[PBEsol on HSE06 geometries] cubic GaAs, selenium incorporated on the arsenic sublattice paired with a gallium vacancy, charge 0, spin 1, about Cs symmetry, nucleus: As with 3 Ga at 2.44 to 2.47 Å, 3.63 Å from the atom with the most spin (remark: the ground state is unsure; the isotropic part lacks core polarization; in a test radical the isotropic part was over 25% off the all-electron value): isotropic part of the ⁷⁵As hyperfine interaction = 121 MHz, axial hyperfine interaction parameter b for ⁷⁵As (where A∥ = a + 2b) = 17.7 MHz
[DD-PBE0 on HSE06 geometries] 4H-SiC [P6₃mc, no. 186], arsenic incorporated on the silicon sublattice paired with scandium incorporated on the silicon sublattice, 4H polytype, charge +1, spin 1/2, on the hexagonal site of Si and the quasi-cubic site of Si, about Cs symmetry, nucleus: As with 4 C at 1.88 to 1.94 Å, part of the defect, 5.11 Å from the atom with the most spin (remark: the isotropic part lacks core polarization): isotropic part of the ⁷⁵As hyperfine interaction = 0.42 MHz, axial hyperfine interaction parameter b for ⁷⁵As (where A∥ = a + 2b) = 0.19 MHz
[r2SCAN on HSE06 geometries] hexagonal GaN, arsenic incorporated on the nitrogen sublattice paired with lithium incorporated on the gallium sublattice, charge +1, spin 1/2, about C1 symmetry, nucleus: As with 1 N at 2.01 Å, 1 Li at 2.32 Å and 2 Ga at 2.41 to 2.46 Å, part of the defect and with the most spin (remark: a lower, rearranged state exists; the isotropic part lacks core polarization; in a test radical the isotropic part was over 25% off the all-electron value): isotropic part of the ⁷⁵As hyperfine interaction = 241 MHz, axial hyperfine interaction parameter b for ⁷⁵As (where A∥ = a + 2b) = 151 MHz
[HSE06] bixbyite In₂O₃, arsenic incorporated on the oxygen sublattice, charge +2, spin 1/2, about C1 symmetry, nucleus: As with 1 O at 1.79 Å and 3 In at 2.43 to 2.76 Å, part of the defect and with the most spin (remark: this charge is never the stable one; the isotropic part lacks core polarization; in a test radical the isotropic part was over 25% off the all-electron value): isotropic part of the ⁷⁵As hyperfine interaction = -39.9 MHz, axial hyperfine interaction parameter b for ⁷⁵As (where A∥ = a + 2b) = 225 MHz